DFT results

At the LAK on r2SCAN geometries level, an O atom (bonded to 1 In, 1 Ga and 1 Zn at 1.80 to 2.11 Å) in a-InGaZnO4 (low density, 4.75 g/cc) (pristine, quenched model 8) (remark: such values missed their lab check; a learned potential made the glass) shows a ¹⁷O NMR quadrupolar coupling parameter C_Q of 3.88 MHz.